DFT results

[r2SCAN] Zr3Ga4 [#71]: mean density of states in a window of roughly ±0.2 eV centred on EF = 0.415 states/eV per atom
[r2SCAN] magnesium germanide [#129]: mean density of states in a window of roughly ±0.2 eV centred on EF = 0.254 states/eV per atom, relative energy vs. the Fm-3m polymorph = 128.3 meV per atom
[vdW-DF3-opt2] YPd4Cu2Ga [R-3m]: mean density of states in a window of roughly ±0.2 eV centred on EF = 0.443 states/eV per atom
[LAK] BaPtIrGe2 [#119]: mean density of states in a window of roughly ±0.2 eV centred on EF = 0.380 states/eV per atom